Calculated properties

Ba/Nb co-doped orthorhombic Pbcn HfO$_2$ with 6.25% Ba and 12.5% Nb on the cation sites, stress-free, one quasi-random Hf26Nb4Ba2O64 cell by r2SCAN+rVV10 → effective coordination number of Nb 5.5, mean bond length of Nb 1.986 Å, effective coordination number of Hf 5.8, mean bond length of Hf 2.087 Å, effective coordination number of Ba 7.1, mean bond length of Ba 2.566 Å